{"compound": "diamond cubic Si", "space_group": "Fd-3m", "system": "substitutional Mn, charge +1, spin 1, about Td symmetry, nucleus: Mn with 4 Si at 2.48 to 2.49 Å, part of the defect and with the most spin", "method": "HSE", "remark": "transition-metal guests' couplings missed their lab check; may be spin-contaminated; the orbital term is left out, and may be large", "principal value of A(⁵⁵Mn) with the smallest absolute value [MHz]": -44.3, "manganese-55 hyperfine tensor eigenvalue with the second-largest absolute value [MHz]": -44.3, "A(⁵⁵Mn) principal value of largest magnitude [MHz]": -44.3, "core contribution to the isotropic hyperfine coupling A_iso(⁵⁵Mn) [MHz]": -504}
{"compound": "beta-Si3N4", "space_group": "P6_3/m", "system": "Mn on the Si site, charge -1, spin 2, about Cs symmetry, nucleus: Mn with 4 N at 1.85 to 1.93 Å, part of the defect and with the most spin", "method": "HSE", "remark": "transition-metal guests' couplings missed their lab check; the orbital term is left out, and may be large", "principal value of A(⁵⁵Mn) with the smallest absolute value [MHz]": -54.0, "manganese-55 hyperfine tensor eigenvalue with the second-largest absolute value [MHz]": -98.3, "A(⁵⁵Mn) principal value of largest magnitude [MHz]": -165, "core contribution to the isotropic hyperfine coupling A_iso(⁵⁵Mn) [MHz]": -224}
{"compound": "wurtzite GaN", "system": "Mn on the Ga site, charge -1, spin 5/2, about C3v symmetry, nucleus: Mn with 4 N at 2.07 to 2.08 Å, part of the defect and with the most spin", "method": "HSE", "remark": "transition-metal guests' couplings missed their lab check; the orbital term is left out, and may be large", "principal value of A(⁵⁵Mn) with the smallest absolute value [MHz]": -108, "manganese-55 hyperfine tensor eigenvalue with the second-largest absolute value [MHz]": -108, "A(⁵⁵Mn) principal value of largest magnitude [MHz]": -108, "core contribution to the isotropic hyperfine coupling A_iso(⁵⁵Mn) [MHz]": -224}